Simulation summary

bare Ru(0001), tricarbonyl(trimethylenemethane)ruthenium adsorbed on a full inhibitor layer of trimethoxy(propyl)silane (bound by Si(nPr)(OMe)3 → SiC6H15O3* + ½ H2; 1.9 per nm²), 1.57 nm² cell | r2SCAN+rVV10 | shortest distance from the molecule's O to an inhibitor's H: 2.47 Å | height of the precursor's Ru above the undisturbed layer's top heavy atom: 1.6 Å | net Bader charge of the adsorbed molecule: -0.02 e
clean Cu(111) surface, tricarbonyl(trimethylenemethane)ruthenium adsorbed on a full inhibitor layer of ethanol (bound by EtOH → C2H5O* + ½ H2; 4.7 per nm²), 1.48 nm² cell | r2SCAN+rVV10 | shortest distance from the molecule's O to an inhibitor's H: 2.59 Å | height of the precursor's Ru above the undisturbed layer's top heavy atom: 3.5 Å | net Bader charge of the adsorbed molecule: -0.02 e
bare TiN(100), MoO2Br2 adsorbed on a full inhibitor layer of acetic acid (bound by AcOH → C2H3O2* + ½ H2; 5.6 per nm²), 1.78 nm² cell | r2SCAN+rVV10 (remark: the adsorbed precursor is ionized, so this holds only at about one per cell) | shortest distance from the molecule's O to an inhibitor's H: 2.35 Å | height of the precursor's Mo above the undisturbed layer's top heavy atom: 2.3 Å | net Bader charge of the adsorbed molecule: -0.55 e
clean W(110) surface, Mo(CO)6 adsorbed on a full inhibitor layer of trimethoxy(propyl)silane (bound by Si(nPr)(OMe)3 → SiC5H13O2* + CH2O* + ½ H2; 2.0 per nm²), 1.48 nm² cell | r2SCAN+rVV10 | shortest distance from the molecule's O to an inhibitor's H: 2.49 Å | height of the precursor's Mo above the undisturbed layer's top heavy atom: 0.8 Å | net Bader charge of the adsorbed molecule: -0.08 e
OH-terminated amorphous Al2O3 (7.2 OH nm⁻²), Mo(CO)6 adsorbed on a full inhibitor layer of butylphosphonic acid (bound by BuPO3H2 + OH* → PC4H10O3* + H2O; 5.4 per nm²), 1.11 nm² cell | r2SCAN+rVV10 (remark: one patch of a glass that a learned potential made; the reference layer relaxed to a lower form; the slab has a lower form) | shortest distance from the molecule's O to an inhibitor's H: 2.62 Å | height of the precursor's Mo above the undisturbed layer's top heavy atom: 0.9 Å | net Bader charge of the adsorbed molecule: -0.02 e
OH-terminated amorphous SiO2 (4.1 OH nm⁻²), tris(acetylacetonato)ruthenium adsorbed on a full inhibitor layer of acetic acid (bound by AcOH + OH* → C2H3O2* + H2O; 3.4 per nm²), less one molecule per cell,, 1.45 nm² cell | r2SCAN+rVV10 (remark: crowded by its periodic images; one patch of a glass that a learned potential made; the slab has a lower form) | shortest distance from the molecule's O to an inhibitor's H: 2.08 Å | height of the precursor's Ru above the undisturbed layer's top heavy atom: 0.4 Å | net Bader charge of the adsorbed molecule: 0.03 e
clean Mo(110) surface, Mo(CO)6 adsorbed on a full inhibitor layer of bis(dimethylamino)dimethylsilane (bound by SiMe2(NMe2)2 → SiC6H17N2* + ½ H2; 2.0 per nm²), 1.54 nm² cell | r2SCAN+rVV10 | shortest distance from the molecule's O to an inhibitor's H: 2.56 Å | height of the precursor's Mo above the undisturbed layer's top heavy atom: 2.1 Å | net Bader charge of the adsorbed molecule: -0.20 e
a-Si3N4 with 4.3 NH2/nm² and 4.3 NH/nm², dicarbonyl(methylcyclopentadienyl)(nitrosyl)molybdenum adsorbed on a full inhibitor layer of acetic acid (bound by AcOH + NH2* → C2H3O2* + NH3; 4.3 per nm²), 1.16 nm² cell | r2SCAN+rVV10 (remark: one patch of a glass that a learned potential made; the slab has a lower form) | shortest distance from the molecule's O to an inhibitor's H: 2.41 Å | height of the precursor's Mo above the undisturbed layer's top heavy atom: 1.5 Å | net Bader charge of the adsorbed molecule: 0.01 e
NH2/OH/NH-terminated amorphous Si2N2O (1.7, 3.4 and 3.4 groups/nm², respectively), tricarbonyl(trimethylenemethane)ruthenium adsorbed on a full inhibitor layer of (dimethylamino)trimethylsilane (bound by SiMe3(NMe2) + H* → SiC3H9* + C2H7N; 2.5 per nm²), 1.18 nm² cell | r2SCAN+rVV10 (remark: one patch of a glass that a learned potential made; the slab has a lower form) | shortest distance from the molecule's O to an inhibitor's H: 2.47 Å | height of the precursor's Ru above the undisturbed layer's top heavy atom: 1.9 Å | net Bader charge of the adsorbed molecule: -0.02 e
OH-terminated amorphous TiO2 (4.1 OH nm⁻²), tricarbonyl(trimethylenemethane)ruthenium adsorbed on a full inhibitor layer of aniline (bound by aniline + OH* → C6H6N* + H2O; 2.7 per nm²), less one molecule per cell,, 1.46 nm² cell | r2SCAN+rVV10 (remark: one patch of a glass that a learned potential made) | shortest distance from the molecule's O to an inhibitor's H: 2.25 Å | height of the precursor's Ru above the undisturbed layer's top heavy atom: 0.0 Å | net Bader charge of the adsorbed molecule: -0.02 e
amorphous InGaZnO4 with 6.9 OH per nm², MoO2Cl2 adsorbed on a full inhibitor layer of aniline (bound by aniline + OH* → C6H6N* + H2O; 4.3 per nm²), 1.16 nm² cell | r2SCAN+rVV10 (remark: one patch of a glass that a learned potential made; the slab has a lower form) | shortest distance from the molecule's O to an inhibitor's H: 2.34 Å | height of the precursor's Mo above the undisturbed layer's top heavy atom: 0.2 Å | net Bader charge of the adsorbed molecule: -0.05 e